First-principles data

We ran DFT (r2SCAN) on Si: the Si(001) surface with 2 B and 4 H added, structure 7fece4 and found that its E − E$_{start}$ is -4.89 eV.